First-principles data

| crystal | space group | method | remark | result |
|---|---|---|---|---|
| Ag3Au3In2 | C2 | WC | doubtful | near-Fermi-level density of states (DOS, window half-width ≈ 0.4 eV) 0.317 states/eV per atom |
| Ca2LuSbO6 | C2/m | PBEsol+D3 | - | reciprocal of the direction-averaged inverse hole effective mass 1.612 m_0 |